1. In8Ga2Bi (space group C2/m, monoclinic): DFT-r2SCAN Ga-site Vzz 3.34 ×10²¹ V/m², quadrupole asymmetry parameter for gallium 0.22, size of the Ga NMR quadrupolar coupling CQ 13.8 MHz, highest-frequency Ga NQR line 6.96 MHz, Bi-site Vzz 12.5 ×10²¹ V/m², quadrupole asymmetry parameter for bismuth 0.88
2. LiLa2SbO6 (space group P21/c): DFT-r2SCAN Li-site Vzz -0.028 ×10²¹ V/m², quadrupole asymmetry parameter for lithium 0.90, size of the Li NMR quadrupolar coupling CQ 0.027 MHz, highest-frequency Li NQR line 0.015 MHz, La-site Vzz -12.0 ×10²¹ V/m², quadrupole asymmetry parameter for lanthanum 0.30